DFT results

With r2SCAN+rVV10, we obtain for a lone nitrogen adatom on monolayer MoS2 (remark: the adatom is metastable, as it's lower once it enters or rearranges the surface) a shortest distance to an S atom at the most stable adsorption site of 1.53 Å, an adatom height at the lowest-energy site, relative to the outermost atom of the clean surface of 1.50 Å, a QTAIM (Bader) charge at the minimum-energy site of -1.04 e and an unsigned Hirshfeld spin moment of the adatom in its ground-state adsorption site of 0.64 Bohr magnetons.